Simulation summary

formula	space group	case	measured	theory	remark	result
Ba5Ca	P4/mmm	-	-	DFT-r2SCAN	-	unit cell dimension a 5.056 Å; lattice parameter c 14.45 Å; mass density 3.268 g/cm3; mean nearest-neighbour (NN) spacing 4.280 Å; mean interatomic distance between calcium and its 8 nearest neighbouring atoms 4.184 Å
GaAgPdBa	R3m	-	-	DFT-PBEsol	-	θD from elastic constants 191.5 K
BiKF4	P4/mmm	-	-	DD-PBE0	-	theoretical smallest valence-to-conduction band gap at the same k-point 8.500 eV
NbWTa2C4	Cmmm	-	-	DFT-r2SCAN	-	theoretical band gap 0.00 eV
Hg4S2SeTe	P3m1	-	-	DFT-r2SCAN	without LO-TO splitting	highest optical phonon frequency at Γ 268 cm-1
ordered Ge0.25Si0.75	P-4m2	0.5 GPa	Ge0.25Si0.75 (alloy, amorphous): thermal conductivity = 0.76 W/(m K) (298 K, cross-plane, sputtered film), thermal conductivity = 0.76 W/(m K) (298 K, sputtered film, out-of-plane)	DFT-r2SCAN	-	lowest zone-centre optic mode frequency (negative when imaginary) 128.1 cm-1; lattice thermal conductivity at 300 K, averaged over x, y and z 88.27 W/m-K; lattice thermal conductivity perpendicular to the c axis at 300 K 93.89 W/m-K; mean κ_lat of the monoisotopic crystal at T = 300 K 98.95 W/m-K
CrWSi2C4	P3m1	-	-	vdW-DF-cx	-	theoretical band gap 0.00 eV
ordered SrSe0.5Te0.5	P4/mmm	-	-	DFT (LDA)	-	cell volume per atom 32.1 Å3/atom
TiAlC2	P4/mmm	-	-	DFT-PBEsol	-	mass density 4.179 g/cm3; mean nearest-neighbour (NN) spacing 2.138 Å; unit cell dimension a 3.023 Å; lattice parameter c 4.299 Å; average of the 6 shortest interatomic distances from the Ti site 2.142 Å
TiAl2BaO6	R-3	-	-	vdW-DF-C09	doubtful: it includes the strain energy of another functional's geometry	formation energy from the elements -3.38 eV atom⁻¹
Al3PtCu2	Cmmm	-	-	DFT-PBEsol	-	theoretical band gap 0.00 eV
Nb5Fe	P4/mmm	+1.6% biaxial strain in the (001) plane, other dimensions held	-	TASK	-	electronic DOS in a window of about ±0.2 eV centered on the Fermi energy 0.978 states/eV per atom; near-EF spin polarization 9.17 %; maximum local spin moment 2.698 μB
Al2PtRh	Pmmm	-	-	mBEEF	-	formation energy from the elements -1.22 eV atom⁻¹
TiNiSi4	R-3m	+0.75% uniaxial strain along [11-20]	-	PBEsol+DMFT	-	largest long-lived d-shell local moment in the paramagnetic state 0.127 μB; largest instantaneous d-shell magnetic moment 1.647 μB; mass enhancement m*/m 1.127
Au3Sr2Si	Pmm2	-	-	rMS-RPBEl	-	theoretical band gap 0.00 eV
Sc2ZrGa	P4/mmm	-	-	HSEsol	-	theoretical band gap 0.00 eV